When Fe (bct, I4/mmm) is measured, the saturation moment per atom is 2.2 μB (40 K, 0.8 nm film on MgO(001), Au capped, polarised neutron reflection). With r²SCAN, we obtain for iron (I4/mmm) (+2.4% uniaxial strain along [001]) a total magnetic moment per atom of 0.00 μB/atom.

With LDA, we obtain for MnLi (Pm-3m) (on the lattice of MnV) a total magnetic moment per atom of 1.51 μB/atom.

Calculations on Bi2RuAlO6 (P4/mmm) with r²SCAN yield a total magnetic moment per atom of 0.13 μB/atom.

With PBEsol, we obtain for Ruddlesden-Popper Sr2MoO4 (on the lattice of Sr2SnO4) a total magnetic moment per atom of 0.18 μB/atom.